First-principles data

baddeleyite-type hafnium oxide, F-Y pair (FO–YHf), charge +1, spin 1/2, on the O site with 3 Hf at a mean 2.08 Å, about C1 symmetry, nucleus: Hf with 7 O at 2.04 to 2.24 Å, 2.15 Å from the atom with the most spin | hybrid DFT (HSE06) (remark: the isotropic part lacks core polarization) | ¹⁷⁷Hf Fermi contact hyperfine interaction: -17.0 MHz | ¹⁷⁷Hf dipolar HFC A_dip (A∥ = A_iso + 2A_dip): -0.73 MHz